Computed values

SiF3-OSi(CH3)3(aq), initial state, bond at the dash not yet attacked | ωB97M-V/SMD//B3LYP-D4 | Si-O WBO (bond to leaving group): 0.84 | IAO partial charge of the central Si: 2.14 e | leaving O atom charge (IAO): -1.01 e | energy of the highest occupied molecular orbital: -10.622 eV | E_LUMO (possibly a diffuse state): 0.702 eV
wurtzite AlN with 25% Mg and 25% Hf on the cation sublattice, zero pressure, one Al24Mg12Hf12N48 SQS | r2SCAN+rVV10 (remark: this method missed its lab check) | squared thickness-mode coupling factor k_t²: 34.7 %